We ran r2SCAN+rVV10 on Ti substituting for V (9-fold site) in V3Al [P4/mmm] (1 in 24) and found that its substitution energy is -0.1 eV.
We ran r2SCAN+rVV10 on Br substituting for Cl (next to 3 K, 1 Rb and 2 Tl) in RbK2TlCl4 [P2/m] (1 in 16) (remark: doubtful: it includes the strain energy of another functional's geometry) and found that its substitution energy is 0.3 eV.
We ran r²SCAN on Mn_{Ti} (11-fold site) in omega-Ti (1 out of 36) and found that its substitution energy is 0.6 eV.
We ran MACE-MPA-0 (machine-learned potential) on Gd_{Ti} in SnTi₃ [Pm3̄m] (1 out of 24) and found that its substitution energy is 0.7 eV.
We ran r2SCAN+rVV10 on Re_{Mg} in ringwoodite (Mg₂O₄Si) (1 out of 8) (remark: doubtful: it includes the strain energy of another functional's geometry) and found that its substitution energy is 7.2 eV.
We ran PET-OMat-S+D3(BJ) (machine-learned potential) on Se_{S} (site 3 of 4) in S₄SnW [P3̄m1] (1 out of 24) and found that its substitution energy is 0.4 eV.
When Ti substituting for Zr in Hf2ZrIrAu2Al3 [Amm2] (1 in 4) is calculated with optB86b-vdW (remark: doubtful: it includes the strain energy of another functional's geometry), the substitution energy is 0.6 eV.
We ran PET-OMat-S (machine-learned potential) on Fe_{Pd} in PdSrTe₃Zr [P2₁/m] (1 out of 4) and found that its substitution energy is 1.4 eV.
When Cr_{Si} in Ba₃O₅Si [I4/mcm] (1 out of 4) is calculated with GGA-PBEsol, the substitution energy is 3.6 eV.
When Ga_{Si} (next to 5 Ir and 4 Ta) in IrSiTa [P2₁/m] (1 out of 12) is calculated with HSE (remark: doubtful: it includes the strain energy of another functional's geometry), the substitution energy is 1.3 eV.
We ran HSE on Cu substituting for Au in Sc3PtAu2In3 [P31m] (1 in 6) and found that its substitution energy is 1.1 eV.
We ran DFT-LDA on Al_{Sn} in S₂Se₂SnZr [Cc] (1 out of 4) (remark: doubtful: it includes the strain energy of another functional's geometry) and found that its substitution energy is -1.0 eV.
We ran DFT-LDA on Cd substituting for In (10-fold site) in Zn2In3 [P63/mmc] (1 in 18) (remark: doubtful: it includes the strain energy of another functional's geometry) and found that its substitution energy is 0.1 eV.
We ran mBEEF on Si_{P} in ordered AlP₀.₂₅As₀.₂₅Sb₀.₅ [Amm2] (1 out of 4) (remark: doubtful: it includes the strain energy of another functional's geometry) and found that its substitution energy is 2.2 eV.
We ran HSE on Si_{Cu} in CuO₃Sr₂ [Immm] (1 out of 5) (remark: doubtful: it includes the strain energy of another functional's geometry) and found that its substitution energy is -3.8 eV.
We ran GGA-PBEsol on Hg_{Cd} in CdGe₂Y₂ [P4/mbm] (1 out of 6) and found that its substitution energy is 0.0 eV.